DFT results

| Formula | Space group | Theory | Remark | Enthalpy of formation [eV/atom] |
|---|---|---|---|---|
| Pt3RhLa2Si4 | P-4m2, tetragonal | r2SCAN | - | -1.2 |
| Ga2AlHf | P4/mmm, tetragonal | MACE-MPA-0 (machine-learned potential) | - | -0.4 |
| SrCuZnGe2 | I-4m2 | PET-OMat-S (machine-learned potential) | - | -0.4 |
| PbRhF6 | R-3m | AM05 | doubtful: it includes the strain energy of another functional's geometry | -1.8 |